formula	space group	case	theory	remark	energy relative to the unstrained structure [meV atom⁻¹]	mean in-plane stress σ∥ (positive = tensile) [GPa]
CaSrTi2O6	Amm2	-1% biaxial strain in the (001) plane	rigid-ion Morse (force field)	doubtful	2.685	-3.738
Al4PAs3	Pmm2	-1.6% biaxial strain in the (001) plane	DFT (r2SCAN)	-	4.662	-2.114